With DFT (r2SCAN), we obtain for As substituting for Si in Sc3SiC (Pm-3m) (1 in 7) a substitution energy of -0.58 eV.
With DFT (r2SCAN), we obtain for Ge substituting for In in Rh3In (I4/mmm) (1 in 8) a substitution energy of -0.05 eV.
With r²SCAN+SOC, we obtain for indium on the silicon site (In_Si) in Y6Si2SbTe3 (P-1) (1 in 6) (remark: doubtful: it includes the strain energy of another functional's geometry) a substitution energy of 1.32 eV.
With MS0, we obtain for F substituting for N (next to 6 Mo) in NbMo2CrN4 (P3m1) (1 in 16) (remark: doubtful: it includes the strain energy of another functional's geometry) a substitution energy of 1.03 eV.
With vdW-DF-cx, we obtain for Pb substituting for In in a sheet of InGaTe2 (1 in 9) (remark: doubtful: it includes the strain energy of another functional's geometry) a substitution energy of 1.11 eV.
Calculations on silicon on the gallium site (Si_Ga) in gallium sesquitelluride (I4_1md) (1 in 12) with DFT (r2SCAN) yield a substitution energy of 1.77 eV.
With DFT (r2SCAN), we obtain for arsenic on the silicon site (As_Si) (4-fold site) in CaNiSi2 (C2/c) (1 in 16) a substitution energy of -0.05 eV.
Calculations on arsenic on the silicon site (As_Si) in Ga2SiTe (I-42d) (1 in 8) with hybrid DFT (HSE06) (remark: doubtful: it includes the strain energy of another functional's geometry) yield a substitution energy of 0.07 eV.
With rev-vdW-DF2, we obtain for B substituting for N (site 1 of 2) in Hf4CN2 (I-4m2) (1 in 10) (remark: doubtful: it includes the strain energy of another functional's geometry) a substitution energy of 2.67 eV.
With OFR2, we obtain for phosphorus on the tellurium site (P_Te) in In4BiTe2 (I4_1/amd) (1 in 8) a substitution energy of 0.66 eV.
Calculations on indium on the tin site (In_Sn) in VPd9Sn2 (P4/mmm) (1 in 4) with DFT-PBEsol yield a substitution energy of 0.07 eV.
Calculations on iron on the cobalt site (Fe_Co) (next to 6 Co, 2 Ge and 3 Si) in Co7Ge3Si (P3m1) (1 in 21) with MACE-MPA-0 (machine-learned potential) yield a substitution energy of 0.19 eV.